{"compound": "rubidium zinc arsenide RbZn4As3", "space_group": "P4/mmm", "system": "neutral As-site vacancy (8-fold site), 32-atom cell", "method": "WC", "remark": "doubtful", "net spin moment of the cell [μB]": 0.000, "largest spin moment on one atom [μB]": 0.000}